Calculated properties

In$_4$PtPd$_3$Ba$_2$ (space group #115) by DFT (r2SCAN) => mean Bader basin volume (Ba) 26.6 Å³, mean Bader basin volume (Pd) 25.6 Å³, mean Bader basin volume (Pt) 27.0 Å³, mean Bader basin volume (In) 22.5 Å³
CdEuP$_2$O$_7$ (space group #2) by DFT (r2SCAN) => states at the Fermi level 0.19 per eV per atom